Computed values

According to r2SCAN+D3(BJ), Hf3Zr2S5Te5 (space group P3m1) has a lattice constant a of 3.790 Å, a lattice constant c of 31.84 Å, a density of 6.357 g/cm³, a mean distance to the nearest neighbour of 2.682 Å, a shortest distance from Te to its first shell of neighbours of 2.848 Å and a longest distance from Te to its first shell of neighbours of 2.907 Å.
At the EAM (force field) level, Al₂Cu₂Ag (space group R3m) shows a lowest optical phonon at the zone centre (negative if imaginary) of 53.00 cm⁻¹.
According to RPBE, Ru₂BaP₂ (space group I4/mmm) has a density of states within about 0.2 eV of the Fermi level of 0.345 states/eV per atom.
At the WC level, YNaAsBr (space group R3m) (-2% equibiaxial strain in (0001)) shows a computed smallest direct gap of 1.896 eV.